Simulation summary

formula, symmetry, system, theory, calculated energy band gap [eV]
HfSSe, Cm, -, HSE06 hybrid DFT, 1.48
MgPbO₂, -, "ultrathin sheet, +2% in-plane biaxial strain", HSE06@PBE, 2.93